With r2SCAN meta-GGA, we obtain for an O atom (bonded to 2 Ga and 2 Zn; 2.67 Å from the defect) at interstitial H (charge -1; as H on metal; nearest metals Zn at 1.6 Å, Zn at 1.6 Å, Ga at 2.7 Å, Ga at 3.0 Å and Ga at 3.4 Å) in amorphous oxide of Ga and Zn in the atomic ratio 1:1 (remark: not checked against measurements; a learned potential made the glass; usually not the lowest form at this charge; includes a lasting rearrangement of the glass; without the cell's charged background, about 0.2 eV higher per unit of positive charge; with the core hole its sign may differ) an initial-state O 1s core-level shift (CLS) from the mean O binding energy in the defect-free film of 0.66 eV and an initial-state chemical shift of the O 1s XPS binding energy from the same atom's defect-free value of 0.13 eV.

With r2SCAN meta-GGA, we obtain for an O atom (bonded to 3 Ga; 2.88 Å from the defect) at an O vacancy with one H 4.0 Å away (charge +1; as H on metal; the missing O was bonded to 3 Ga; the metals nearest to the vacant site are Ga at 1.7 Å, Ga at 2.1 Å, Ga at 2.4 Å, Ga at 3.0 Å and Ga at 3.4 Å) in amorphous Ga-Zn oxide (Ga:Zn = 5:1) (remark: not checked against measurements; a learned potential made the glass; includes a lasting rearrangement of the glass; without the cell's charged background, about 0.2 eV higher per unit of positive charge; with the core hole its sign may differ) an initial-state O 1s core-level shift (CLS) from the mean O binding energy in the defect-free film of 0.03 eV and an initial-state chemical shift of the O 1s XPS binding energy from the same atom's defect-free value of 0.09 eV.

With r2SCAN meta-GGA, we obtain for an O atom (bonded to 1 In and 3 Zn; 3.16 Å from the defect) at interstitial H (charge -1; as H on metal; nearest metals Zn at 1.5 Å, Zn at 1.8 Å, Zn at 2.1 Å, Zn at 2.7 Å and Zn at 3.1 Å) in amorphous oxide of In and Zn in the atomic ratio 1:3 (remark: not checked against measurements; a learned potential made the glass; usually not the lowest form at this charge; without the cell's charged background, about 0.2 eV higher per unit of positive charge; with the core hole its sign may differ) an initial-state O 1s core-level shift (CLS) from the mean O binding energy in the defect-free film of 0.07 eV and an initial-state chemical shift of the O 1s XPS binding energy from the same atom's defect-free value of -0.12 eV.

With r2SCAN meta-GGA, we obtain for an O atom (bonded to 3 In; 2.41 Å from the defect) at interstitial H (charge -1; as a hydroxyl; nearest metals In at 2.6 Å, In at 3.0 Å, In at 3.0 Å, In at 3.3 Å and In at 3.3 Å) in amorphous In-Zn oxide (In:Zn = 5:1) (remark: not checked against measurements; a learned potential made the glass; the structure isn't a minimum in HSE06; it may ionize in a larger cell; metals trap two of the electrons, and in HSE06 such forms are almost never as stable as charge +1; includes a lasting rearrangement of the glass; without the cell's charged background, about 0.2 eV higher per unit of positive charge; with the core hole its sign may differ) an initial-state O 1s core-level shift (CLS) from the mean O binding energy in the defect-free film of 0.16 eV and an initial-state chemical shift of the O 1s XPS binding energy from the same atom's defect-free value of 0.34 eV.

With r2SCAN meta-GGA, we obtain for an O atom (bonded to 2 In and 2 Ga; 3.69 Å from the defect) at interstitial H (charge -1; as a hydroxyl; nearest metals Ga at 2.2 Å, Ga at 2.7 Å, Ga at 2.7 Å, Ga at 2.8 Å and In at 3.0 Å) in non-crystalline In–Ga–Zn oxide with [In]:[Ga]:[Zn] = 1:4:1 (remark: not checked against measurements; a learned potential made the glass; metals trap two of the electrons, and in HSE06 such forms are almost never as stable as charge +1; includes a lasting rearrangement of the glass; without the cell's charged background, about 0.2 eV higher per unit of positive charge; with the core hole its sign may differ) an initial-state O 1s core-level shift (CLS) from the mean O binding energy in the defect-free film of 0.74 eV and an initial-state chemical shift of the O 1s XPS binding energy from the same atom's defect-free value of 0.11 eV.

Calculations on an O atom (bonded to 3 Ga; 3.24 Å from the defect) at interstitial H (charge +1; as a hydroxyl; nearest metals Ga at 2.3 Å, Ga at 2.6 Å, In at 2.7 Å, Ga at 2.8 Å and In at 3.0 Å) in non-crystalline In–Ga–Zn oxide with [In]:[Ga]:[Zn] = 1:2:1 with r2SCAN meta-GGA (remark: not checked against measurements; a learned potential made the glass; without the cell's charged background, about 0.2 eV higher per unit of positive charge; with the core hole its sign may differ) yield an initial-state O 1s core-level shift (CLS) from the mean O binding energy in the defect-free film of 0.27 eV and an initial-state chemical shift of the O 1s XPS binding energy from the same atom's defect-free value of 0.52 eV.

With r2SCAN meta-GGA, we obtain for an O atom (bonded to 2 In and 2 Zn; 3.82 Å from the defect) at interstitial H (charge +1; as a hydroxyl; nearest metals Zn at 2.3 Å, Zn at 2.3 Å, Zn at 2.6 Å, In at 2.6 Å and In at 2.8 Å) in amorphous oxide of In and Zn in the atomic ratio 1:1 (remark: not checked against measurements; a learned potential made the glass; without the cell's charged background, about 0.2 eV higher per unit of positive charge; with the core hole its sign may differ) an initial-state O 1s core-level shift (CLS) from the mean O binding energy in the defect-free film of -0.08 eV and an initial-state chemical shift of the O 1s XPS binding energy from the same atom's defect-free value of 0.12 eV.

Calculations on an O atom (bonded to 1 In and 3 Zn; 3.79 Å from the defect) at interstitial H (charge -1; as a hydroxyl; nearest metals Zn at 2.3 Å, Zn at 2.5 Å, In at 2.6 Å, In at 2.6 Å and In at 2.8 Å) in amorphous oxide of In and Zn in the atomic ratio 1:2 with r2SCAN meta-GGA (remark: not checked against measurements; a learned potential made the glass; it may ionize in a larger cell; metals trap two of the electrons, and in HSE06 such forms are almost never as stable as charge +1; includes a lasting rearrangement of the glass; without the cell's charged background, about 0.2 eV higher per unit of positive charge; with the core hole its sign may differ) yield an initial-state O 1s core-level shift (CLS) from the mean O binding energy in the defect-free film of 0.04 eV and an initial-state chemical shift of the O 1s XPS binding energy from the same atom's defect-free value of 0.05 eV.

With r2SCAN meta-GGA, we obtain for an O atom (bonded to 2 Ga and 1 Zn; 3.06 Å from the defect) at an O vacancy holding one H (charge +1; as H on metal; the missing O was bonded to 2 Ga and 1 Zn; nearest metals Zn at 1.7 Å, Ga at 1.8 Å, Ga at 3.1 Å, Ga at 3.3 Å and Ga at 3.3 Å) in amorphous Ga-Zn oxide (Ga:Zn = 2:1) (remark: not checked against measurements; a learned potential made the glass; without the cell's charged background, about 0.2 eV higher per unit of positive charge; with the core hole its sign may differ) an initial-state O 1s core-level shift (CLS) from the mean O binding energy in the defect-free film of -0.11 eV and an initial-state chemical shift of the O 1s XPS binding energy from the same atom's defect-free value of -0.15 eV.

Calculations on an O atom (bonded to 4 In; 2.50 Å from the defect) at interstitial H (charge -1; as H on metal; nearest metals Zn at 1.8 Å, In at 1.9 Å, In at 2.9 Å, In at 3.3 Å and In at 3.4 Å) in non-crystalline In–Ga–Zn oxide with [In]:[Ga]:[Zn] = 10:1:1 with r2SCAN meta-GGA (remark: not checked against measurements; a learned potential made the glass; the structure isn't a minimum in HSE06; usually not the lowest form at this charge; without the cell's charged background, about 0.2 eV higher per unit of positive charge; with the core hole its sign may differ) yield an initial-state O 1s core-level shift (CLS) from the mean O binding energy in the defect-free film of -0.10 eV and an initial-state chemical shift of the O 1s XPS binding energy from the same atom's defect-free value of -0.21 eV.

With r2SCAN meta-GGA, we obtain for an O atom (bonded to 2 In and 1 Ga; 3.22 Å from the defect) at an O vacancy holding one H (charge +1; as H on metal; the missing O was bonded to 1 In and 2 Zn; nearest metals Zn at 1.9 Å, Zn at 2.0 Å, In at 2.1 Å, In at 3.3 Å and Ga at 3.4 Å) in amorphous In-Ga-Zn oxide (In:Ga:Zn = 3:1:2) (remark: not checked against measurements; a learned potential made the glass; without the cell's charged background, about 0.2 eV higher per unit of positive charge; with the core hole its sign may differ) an initial-state O 1s core-level shift (CLS) from the mean O binding energy in the defect-free film of 0.16 eV and an initial-state chemical shift of the O 1s XPS binding energy from the same atom's defect-free value of 0.06 eV.

With r2SCAN meta-GGA, we obtain for an O atom (neighbours Ga at 1.89 Å (which has 5 O), In at 2.06 Å (5 O), In at 2.20 Å (5 O); 2.24 Å from the defect) at an O vacancy holding one H (charge -1; as H on metal; the missing O was bonded to 2 In and 1 Ga; nearest metals Ga at 1.9 Å, In at 2.3 Å, In at 2.3 Å, In at 3.3 Å and In at 3.5 Å) in non-crystalline In–Ga–Zn oxide with [In]:[Ga]:[Zn] = 3:2:1 (remark: not checked against measurements; a learned potential made the glass; it may ionize in a larger cell; metals trap two of the electrons, and in HSE06 such forms are almost never as stable as charge +1; without the cell's charged background, about 0.2 eV higher per unit of positive charge; with the core hole its sign may differ) an initial-state O 1s core-level shift (CLS) from the mean O binding energy in the defect-free film of -0.22 eV and an initial-state chemical shift of the O 1s XPS binding energy from the same atom's defect-free value of -0.85 eV.